Simulation summary

At the PET-OMat-S (machine-learned potential) level, Sn4AuIn4Cu (C2) ((001)-plane biaxial strain: -0.75%) shows an energy relative to the unstrained cell of 0.662 meV/atom and a mean in-plane stress, positive in tension of -0.561 GPa.

At the DFT-HSE06 level, Ti2LaKO6 (Amm2) shows a calculated band gap of 3.37 eV.